GeH3Cl (space group Cmc21)
functional: LDA
average electron effective mass: 0.42 m_0

brookite TiO2, shear strain of +6.75% between the [010] and [001] directions
functional: SCAN
average electron effective mass: 1.95 m_0
measured: unstrained TiO2 (anatase, I41/amd): electron mass 1 m_e (smallest effective mass, slightly oxygen-deficient)

CsBr (space group Pm-3m), on the lattice of TlBr
functional: PBEsol
average electron effective mass: 0.44 m_0

C9H9NO2 (space group P-1)
functional: r2SCAN+D3(BJ)-ATM
remark: doubtful
average electron effective mass: 1.51 m_0